An O atom (neighbours Ga at 1.83 Å (which has 5 O), In at 2.05 Å (5 O), In at 2.12 Å (5 O)) in a-InGaO (In:Ga = 1:1) (quenched sample no. 4, free of defects) was studied in r²SCAN ΔSCF (remark: not checked against measurements; a learned potential made the glass), where its O 1s core-level shift (CLS) from the mean O binding energy in the pristine film equals -0.32 eV.
Within DD-r²SCAN, an yttrium substitutional on hafnium in monoclinic HfO₂ (spin magnetic moments of 2 and 1 μB in charge states +1 and 0, respectively) (remark: the same atoms are lower as another defect; the carrier changes its orbital on the way; the host also self-traps holes; from an extrapolated curve; such barriers missed their lab check, and real ones can be far lower) is found to have a hole capture barrier E_b (classical, CCD, initial charge state q = 0) of 0.05 eV and a non-radiative hole-capture barrier by Marcus theory, starting from charge state 0 of 0.05 eV.
Within a mean-field microkinetic model on RPBE//rev-vdW-DF2 (worse than guessing on published processes), thermal ALD of Al3Ta on Al-terminated Al3Ta(110) from Ta((CH3)3CN)(N(CH3)2)3, then Al(N(CH3)2)3, then H2 (doses: 10 Pa for 2 s then 100 Pa for 10 s then 100 Pa for 10 s, with 5 s purges) (remark: this model missed its lab check; growth from the precursor alone may be false; the model has no sink for the precursor's carbon, so any that stays limits growth; saturation is unsure, as dense layers rebuild the surface; no growth of Al3Ta; that may be false, as this functional puts deposition too far uphill) is found to have a net areal density of Al atoms added per cycle at 200 °C of 0.00 atoms/nm² and a net areal density of Ta atoms added per cycle at 200 °C of 0.00 atoms/nm².
Within PW6B95-D3(BJ)//ωB97X-D3(BJ), the gas-phase oxidative addition RhCl(PF3)2 + CH3CH2I → Rh(C2H5)ClI(PF3)2 (remark: the same calculation in ωB97M-V missed its lab check on activation energies; backside and radical paths weren't searched) is found to have a ΔH‡ (298 K, singlet path, vs. separated reactants) of -9.3 kJ/mol.
the first transition state in the aqueous cleavage of the Si-Cl bond of Si(SiH3)3-Cl (a cluster model of silicon after a halogen's etch) by H3PO4 (3 further explicit waters, etchant at 1 mol/L, associative path; at this point: Si-O forms) was studied in ωB97M-V/SMD//B3LYP-D4, where its Wiberg index of the scissile Si–Cl bond to the leaving group equals 0.56, its IAO charge on the central Si atom equals 0.28 e, its q_IAO(leaving Cl) equals -0.53 e and its Wiberg bond order (WBO) of the forming silicon–oxygen bond equals 0.23.
the gas-phase ion-pair formation e⁻ + RhOBr → RhO⁺ + Br⁻ + e⁻ was studied in ωB97M-V//ωB97X-D3(BJ) (remark: not checked against measurements), where its thermochemical onset at 0 K equals 8.01 eV.
Within ωB97M-V/SMD//B3LYP-D4, Si–C bond oxidation by H₂O₂ in aqueous solution for the Si(OSiH₃)₃-CH₃ cluster model of low-k organosilicate glass (3 extra explicit H2O, [etchant] = 1 M, one-step oxidation, not the lowest path found) (remark: this method missed its lab check) is found to have a Gibbs free energy barrier at 25 °C (largest rise from the reactants or any preceding minimum) of 178.1 kJ/mol.
Within HSE06 hybrid DFT, a vacancy of Ge next to interstitial H in rutile GeO2 (space group P42/mnm) (charge -2, spin 1/2, about Cs symmetry, nucleus: O with 3 Ge at 1.87 to 1.91 Å, 2.66 Å from the atom with the most spin, mean of 2 alike) is found to have a Fermi contact hyperfine coupling a_iso of ¹⁷O of -4.04 MHz, an anisotropic ¹⁷O hyperfine coupling constant b (A∥ = a + 2b) of -3.77 MHz, a ¹⁷O quadrupole coupling constant of 7.66 MHz, a quadrupole asymmetry parameter of 0.15, a spin-up minus spin-down electron count in the atom's Voronoi cell of 0.018 electrons and an atomic s spin population ρ_s (PAW sphere) of 0.001 electrons.